Q: What does the RPA on a second structure type (on r2SCAN's orbitals) give for fluorite-type lead(II) fluoride?
A: The relative energy of the rutile form by the RPA is 100 meV per atom and the absolute RPA energy difference from the rutile form is 100 meV per atom.